Computed values

bare Ir(111), surface Ir atom (bonded to 9 Ir, and to S of the adsorbate; 0.1 Å above the adsorbate-free surface's top heavy atom; one of 2 alike) beside intact adsorbed SO2, coverage 0.98 per nm² / r2SCAN ΔSCF on r2SCAN+rVV10 geometries / Ir 4f7/2 core-level binding energy (CLBE, Fermi-level reference, aligned to one measured peak) 60.55 eV / Ir 4f7/2 BE shift from the substrate signal -0.26 eV / ΔBE_initial(Ir 4f7/2) vs. substrate peak -0.41 eV / Ir 4f7/2 XPS shift due to final-state effects, measured from the substrate's own peak 0.15 eV